DFT results

PBEsol+SOC gives TiCo2Pt (P4/mmm) (-2.25% biaxial strain in the (001) plane, other dimensions held) an average DOS within approximately ±0.2 eV of the Fermi level of 0.926 states/eV per atom, a maximum site-projected spin moment of 1.005 μ_B and a maximum absolute site-resolved orbital moment m_orb of 0.059 μ_B. DFT-PBEsol predicts that ScPdGaAl4 (P4/mmm) has an electron-phonon resistivity at 300 K of 13.2 μΩ cm. LAK gives Pd2AgAl (P4/mmm) a cell volume per atom of 16.2 A^3/atom. DFT (r2SCAN) predicts that Ca4Cl5F3 (Pm) has a cell volume per atom of 19.6 A^3/atom. DFT-PBEsol gives K3RbMgAs2 (R3m) an elastic constant C13 of 6.45 GPa, an elastic constant C33 of 34.42 GPa, an elastic constant C44 of 4.58 GPa, a Voigt-Reuss-Hill Poisson ratio ν_VRH of 0.294, an isotropic aggregate VP of 3.224 km s⁻¹ and an isotropic aggregate VS of 1.742 km s⁻¹. hybrid DFT (HSE06) gives MgZn2Se2Te (P3m1) a theoretical band-gap energy of 1.43 eV. DFT-PBEsol gives InGaSTe (Pm) (-1% biaxial strain in the (001) plane) a theoretical smallest direct gap of 1.071 eV. PBEsol on HSE06 bands+SOC gives Ga2Al2N3P (Cmm2) (+1% biaxial strain in the (001) plane) an isotropically averaged electron mobility μe at 300 K of 869.2 cm2/V·s, an average in-plane electron mobility at 300 K (strain plane) of 906.4 cm2/V·s, an electron mobility μ⊥ (perpendicular to the strained plane, T = 300 K) of 794.7 cm2/V·s, an orientation-averaged mobility of holes at 300 K of 95.76 cm2/V·s, a μh (strain-plane average, 300 K) of 97.70 cm2/V·s and a component of the hole mobility tensor normal to the strained plane at 300 K of 91.87 cm2/V·s. DFT-PBEsol predicts that PdNiGa (P4/nmm) has an average DOS within approximately ±0.2 eV of the Fermi level of 0.553 states/eV per atom, a Voigt–Reuss–Hill shear modulus of 34.86 GPa, a Young's modulus E in the Hill approximation of 98.17 GPa, an elastic constant C11 of 192.9 GPa, an elastic constant C12 of 180.4 GPa and an elastic constant C13 of 149.5 GPa. DFT (r2SCAN) gives Ti4C2PSe (P-6m2) an electron-phonon resistivity at 300 K of 28.9 μΩ cm. DFT-PBEsol predicts that AlBN2 (R3m) (remark: doubtful) has a lattice contribution to the c-axis thermal conductivity at 300 K of 34.24 W/mK. hybrid DFT (HSE06) gives Mg3Zn2Se5 (R-3m) (remark: without LO-TO splitting) a maximum zone-center phonon frequency (no LO-TO splitting) of 328 1/cm. DFT-PBEsol predicts that Ni6AlSi (P4/mmm) has a net spin moment of 0.07 μB/atom. DFT-PBEsol predicts that SrH2PbO2Cl2 (Cm) has a directionally averaged hole effective mass (harmonic mean) of 2.053 m₀, a Voigt–Reuss–Hill shear modulus of 11.44 GPa, a Young's modulus E in the Hill approximation of 30.68 GPa, a maximum zone-centre vibrational frequency of the computational cell of 3621 1/cm, a Voigt-Reuss-Hill Poisson ratio ν_VRH of 0.341 and an isotropic aggregate VP of 3.141 km s⁻¹. r2SCAN+D4 predicts that Ga2AlP2As (Cm) has a mean clamped-ion dielectric constant of 9.163 and a static refractive index n(0) averaged over directions of 3.027. WC predicts that ScYPt2 (Amm2) has an average DOS within approximately ±0.2 eV of the Fermi level of 0.736 states/eV per atom and an average electron speed at the Fermi level of 4.112 10⁵ m/s. DFT-PBEsol predicts that Ga2TeSe (R-3m) (+1.5% shear strain between [11-20] and [1-100]) has an average DOS within approximately ±0.2 eV of the Fermi level of 0.399 states/eV per atom, an average electron speed at the Fermi level of 9.585 10⁵ m/s, a strain energy per atom of 0.478 meV per atom and a shear stress of 0.430 GPa. r2SCAN+SOC predicts that Ca2AuIn3 (Cm) has a heat of formation of -0.66 eV/atom. DFT-PBEsol predicts that hafnium disulfide (C2/m) has a cell volume per atom of 21.7 A^3/atom. PET-OMat-S (machine-learned potential) gives IrIn2 (I4/mcm) a B0 of 87 GPa. MACE-MPA-0 (machine-learned potential) predicts that TiZrCu2 (P4mm) (remark: without LO-TO splitting) has a maximum zone-center phonon frequency (no LO-TO splitting) of 248 1/cm. DFT-PBEsol predicts that Ga3BP4 (R3m) has an electron band mass of 0.25 m₀. hybrid DFT (HSE06) predicts that Sc4BiAs2Te (Cmmm) has an isotropic aggregate VP of 4.948 km s⁻¹, an isotropic aggregate VS of 2.900 km s⁻¹ and a θD from elastic constants of 335.6 K. hybrid DFT (HSE06) gives Cd6TeS4Se (Cm) a theoretical band-gap energy of 1.86 eV.